Calculated properties

compound  space group  system  functional  remark  result
3R β-CCuNS  R3m  -  DFT-r2SCAN  -  ordinary refractive index 1.943; refractive index for light polarized along the c axis 2.498
Al2BiGaS6  C2/c  -  r2SCAN+rVV10  -  square root of the a-axis mean-square displacement of Bi at 298 K 0.191 Å; b-axis RMS displacement of Bi at 298 K 0.113 Å; rms vibrational amplitude of bismuth in the c direction at 298 K 0.110 Å; square root of the a-axis mean-square displacement of Ga at 298 K 0.146 Å; b-axis RMS displacement of Ga at 298 K 0.113 Å; rms vibrational amplitude of gallium in the c direction at 298 K 0.111 Å
GeO2  I-4m2  -  DFT-r2SCAN  signs depend on the cell's orientation  ionic Pockels coefficient r13 0.79 pm/V; ionic Pockels coefficient r51 0.46 pm/V
MnRuSe2  P-4m2  -  r2SCAN+rVV10  -  mean vibrational wavenumber of the Mn sublattice 208 cm-1; mean vibrational wavenumber of the Ru sublattice 167 cm-1; mean vibrational wavenumber of the Se sublattice 156 cm-1
Ba2GaPSn  P21/m  holes  HSE06 + spin-orbit coupling  -  highest power factor normalised by the relaxation time at room temperature 5.1 ×10¹⁰ W/(m K² s); highest power factor normalised by the relaxation time at 600 K 14 ×10¹⁰ W/(m K² s); highest power factor normalised by the relaxation time at 900 K 21 ×10¹⁰ W/(m K² s)
HKO  P21/c  electrons in the conduction band  r2SCAN + spin-orbit coupling  -  thermopower at 900 K for a doping level of 1e+18 cm⁻³ -538 uV/K; thermopower at 900 K for a doping level of 1e+19 cm⁻³ -341 uV/K; thermopower at 900 K for a doping level of 1e+20 cm⁻³ -158 uV/K
AuO3Sb  C2/m  electrons in the conduction band  r2SCAN + spin-orbit coupling  The undoped crystal's own electrons and holes change the coefficient by 10 μV/K or more up to 10²⁰ per cm³ at 300 K, up to 10²⁰ at 600 K and up to 10²⁰ at 900 K, and the second set's often at heavier doping and lower temperature too. Those values hang on the overlap, and on giving electrons and holes the same relaxation time. r2SCAN can close a real gap. HSE06 gives these bands a gap of 0.44 eV  thermopower at 600 K for a doping level of 1e+18 cm⁻³ -26 uV/K; thermopower at 600 K for a doping level of 1e+19 cm⁻³ -31 uV/K; thermopower at 600 K for a doping level of 1e+20 cm⁻³ -68 uV/K; thermopower at 600 K for a doping level of 1e+21 cm⁻³ -33 uV/K
B2C3Th2  Pnnm  holes  r2SCAN + spin-orbit coupling  The undoped crystal's own electrons and holes change the coefficient by 10 μV/K or more up to 10²¹ per cm³ at 300 K, up to 10²¹ at 600 K and up to 10²¹ at 900 K, and the second set's often at heavier doping and lower temperature too. Those values, of which some even have their sign reversed, hang on the overlap, and on giving electrons and holes the same relaxation time. r2SCAN can close a real gap. HSE06 gives these bands no gap  thermopower at 600 K for a doping level of 1e+18 cm⁻³ -28 uV/K; thermopower at 600 K for a doping level of 1e+19 cm⁻³ -28 uV/K; thermopower at 600 K for a doping level of 1e+20 cm⁻³ -28 uV/K; thermopower at 600 K for a doping level of 1e+21 cm⁻³ -20 uV/K